## cubic GaNaK₂H₆ (space group Fm3̄m)
DFT-PBEsol results
remark: doubtful: the cell and its end members may not have kept one structure
energy of mixing ΔE_mix (reference states: K₃GaH₆ and Na₃GaH₆, both in space group Fm3̄m): -74.22 meV/atom